Simulation summary

Calculations on Ca2PdGa3Al4 (P-4m2, no. 115) with GGA-PBEsol yield a density of states within about 0.2 eV of the Fermi energy of 0.334 states/eV per atom, a Voigt–Reuss–Hill shear modulus of 29.50 GPa, a Young's modulus (Voigt–Reuss–Hill average) of 77.75 GPa, a single-crystal elastic constant C11 of 101.6 GPa, a single-crystal elastic constant C12 of 49.23 GPa and a single-crystal elastic constant C13 of 52.07 GPa.